Calculated properties

## AuIn7 [Fm-3m]
DFT-r2SCAN results
heat of formation: 0.00 eV per atom

## Ta5V [Cmmm]
DFT-r2SCAN results
heat of formation: 0.01 eV per atom

## Cs3Cr2H9 [P63/mmc]
DFT-r2SCAN results
heat of formation: -0.25 eV per atom

## Ir3S4 [C2/m]
DFT-r2SCAN results
heat of formation: -0.47 eV per atom